DFT results

| Formula | Symmetry | Case | Theory | Remark | Result |
|---|---|---|---|---|---|
| interstitial hydrogen close to the interface of m-ZrO2(001) with amorphous SiO2 | - | 1.5 Å into the amorphous SiO2 from interface 1, bonded to 1 O at charge +1, bonded to 1 Si at charge -1 | HSE | one site in one model; the H stays a proton, with its electrons on the stack's own atoms; this method missed its lab check | 91Zr isotropic hyperfine interaction at the main spin-bearing atom, charge state 0 61.8 MHz |
| amorphous indium-gallium oxide (1:2 In:Ga) | - | O atom (bonded to 1 In and 2 Ga; 3.26 Å from the defect) at interstitial H (charge -1; as a hydroxyl; nearest metals Ga at 2.5 Å, Ga at 2.6 Å, In at 2.9 Å, In at 3.1 Å and Ga at 3.3 Å) | LAK on r²SCAN geometries | such values missed their lab check; a learned potential made the glass; it may ionize in a larger cell; metals trap two of the electrons, and in HSE06 such forms are almost never as stable as charge +1 | ¹⁷O quadrupolar coupling constant C_Q 3.97 MHz |
| monoclinic HfO2 | P21/c | F on O's site next to Sr on Hf's site, in its lowest form at each charge | HSE | not checked against measurements | lowest principal value of the elastic dipole tensor for q = -1, EF = E_VBM (positive = expansive) 12.4 eV; middle of the three eigenvalues of the elastic dipole P, charge state q = -1, Fermi level pinned at the VBM, P > 0 for expansion 16.3 eV; largest principal elastic dipole component, q = -1, Fermi level referenced to and set at the VBM (positive sign for lattice dilation) 24.1 eV |
| RuSi | Pm-3m | vacancy-assisted Zn migration, on Ru's site, paired with a vacancy of Ru | PBEsol on r²SCAN geometries | the same calculation in r2SCAN missed its lab check; an upper bound | diffusion activation energy at constant vacancy concentration 3.55 eV |
| BN | F-43m | substitutional Mg on the B site, net spin 2 μB at charge +1 and 1 μB at charge 0 | r²SCAN | one charge would lose its carrier to a band; depends on the cell's size; such values missed their lab check | full width at half maximum of the emission band at 0 K for electron capture at charge +1 0.39 eV |
| the gas-phase oxidative addition WCp2 + H2 → WH2Cp2 | - | - | transition-state theory with Eckart tunneling on PBE0-D3(BJ)//ωB97X-D3(BJ) | the same calculation in ωB97M-V missed its lab check on rates; spin-contaminated; needs a change of spin, so may be far slower; another path, which needs no crossing of spins, may set the rate; may be far slower at low pressure; strong spin-orbit coupling is left out | singlet-channel log₁₀[k∞(100 °C)/(cm³ molecule⁻¹ s⁻¹)] -16.6; singlet-channel log₁₀[k∞(200 °C)/(cm³ molecule⁻¹ s⁻¹)] -15.3; singlet-channel log₁₀[k∞(300 °C)/(cm³ molecule⁻¹ s⁻¹)] -14.5; singlet-channel log₁₀[k∞(400 °C)/(cm³ molecule⁻¹ s⁻¹)] -13.9 |
| H adatom on Ir(211) at an initial EtCp coverage of 2.2 nm⁻² | - | 1.82 nm² cell | optB88-vdW//rev-vdW-DF2 | the same calculation in rev-vdW-DF2 missed its lab check on clean surfaces; the clean surface's cell may differ in width | adsorption energy penalty vs. the clean surface (positive = weaker binding) 0.11 eV |
| wurtzite AlN co-doped with Mg (16.7% of cation sites) and Sn (16.7% of cation sites) | - | stress-free, one quasi-random Al32Mg8Sn8N48 cell, uniform polarization reversal through the layered hexagonal structure | DFT-LDA | not checked against measurements | ΔEsw (switching barrier) 195.5 meV per formula unit; energy of the switched state relative to the initial state, with the dopant sites unchanged -7.0 meV per formula unit; Ps along c (ΔP/2) 128.0 μC/cm2 |
| beta-Ga2O3 | - | substitutional Sr on the Ga site, octahedral Ga site, charge -1 | GGA-PBEsol | - | smallest eigenvalue of the on-site force-constant matrix of Sr 10.5 eV/Å²; Sr self-force constant in the principal direction of intermediate stiffness 15.4 eV/Å²; Sr self-force constant along the stiffest principal axis 18.0 eV/Å² |
| solid Fe(C7H7O2)2 (C7H7O2 has SMILES COC([O-])=C1C=CC=C1) | - | molecular crystal, space group C2/c, 4 formula units per primitive cell | rev-vdW-DF2 | this method missed its lab check on differences between like compounds; this functional's sublimation energies depend on the pseudopotentials | energy of sublimation in the static-lattice approximation 128.4 kJ/mol; ΔH_sub(298 K) estimated as ΔE_static − 2RT 123.4 kJ/mol; cohesive energy of the crystal relative to unrelaxed molecules 142.0 kJ/mol; single-molecule energy change on optimisation in vacuo from the solid-state geometry -13.7 kJ/mol |
| Si | - | Zn–N complex (Zn_Si–N_Si), net spin 1 μB at charge 0 and 0 μB at charge -1 | DD-r²SCAN | - | generalized coordinate change ΔQ, charge states 0/-1 2.80 amu^½ Å; maximum ionic displacement between the 0 and -1 charge states 0.31 Å |
| reaction SiH3SiH2SiH2* → SiH3SiH2* + SiH2* on Mo/Si-terminated tetragonal MoSi2(110) | - | - | optB88-vdW//rev-vdW-DF2 | the same calculation in rev-vdW-DF2 missed its lab check; a bond is so stretched that an adsorbate may be little more than its pieces | barrier height from the adsorbed reactant to the transition state 0.39 eV |